crystal  symmetry  case  theory  remark  surface energy γ [J/m^2]
(001) IrTa surface  Pmma  14.4 Å slab  HSE12s  doubtful: it includes the strain energy of another functional's geometry  2.66
La6BiSe5  C2/m  (010) surface, 6.5 Å film  DFT-LDA  doubtful: it includes the strain energy of another functional's geometry  1.02
(110) AlAuCaSr surface  Amm2  10.9 Å slab  GGA-PBEsol  -  0.69
(10-10) Sc<sub>3</sub>AsS<sub>2</sub> surface  P-3m1  6.4 Å slab  r2SCAN meta-GGA  -  1.32
(100) Al<sub>4</sub>Ni<sub>2</sub>CoIr surface  I4mm  10.0 Å slab  GGA-PBEsol  -  1.97
(010) NiPdPt<sub>2</sub>Fe<sub>2</sub> surface  Cm  3.8 Å slab  HSE12  doubtful: it includes the strain energy of another functional's geometry  1.85
Ca3RhCu  Pmmn  (001) surface, 19.4 Å film  r2SCAN+SOC  -  0.66
Ti2CoCu  Fm-3m  (110) surface, 4.2 Å film  PET-OMat-S (machine-learned potential)  -  1.44